Calculated properties

In4P3As in R3m, Si substituting for As, 1 in 4 / LDA (remark: doubtful: the moment doesn't fit the electron count, so bands are partly filled on this k-mesh) / net spin moment of the cell 0.555 μB / largest spin moment on one atom 0.138 μB